| formula | case | method | remark | ΔG(separated reactants → reactant complex) at 25 °C [kJ/mol] | G(TS1) − G(separated reactants) for Si–F bond formation with H transfer at 25 °C [kJ/mol] | G_rel of the 1st intermediate (adduct, T = 25 °C, referenced to separated reactants) [kJ/mol] | relative free energy at 25 °C of the adduct formed as the second intermediate, with the sum of the isolated reactants set to zero [kJ/mol] | ΔG‡ for Si-O bond cleavage via TS3 measured from the separated reactants at 25 °C [kJ/mol] | ΔG of the product complex vs. separated reactants (25 °C) [kJ/mol] |
|---|---|---|---|---|---|---|---|---|---|
| the aqueous cleavage of the Si-O bond of Si(OSi(OH)3)(OH)2-OSi(OH)3 (a cluster model of SiO2) by HF2⁻ | 3 further explicit waters, etchant at 1 mol/L, associative path | r²SCAN-D4/SMD//B3LYP-D4 | this method missed its lab check | -24.4 | 17.4 | 5.3 | 11.3 | 17.6 | -24.2 |